First-principles data

## RbKAuBi (Ama2)
HSE06 with spin-orbit coupling results
CBM spin splitting (HSE06): 39 meV
HSE06 linear spin-splitting constant α_CBM: 0.89 eV Å
Rashba character of the spin texture around the conduction band minimum in HSE06: 32 %
proportion of conduction band edge spin polarization along one axis, HSE06 hybrid functional: 97 %
overall weight of one spin axis in the CB-edge spin texture with the HSE06 hybrid functional: 53 %
valley splitting at the valence band maximum (HSE06): 0.000 meV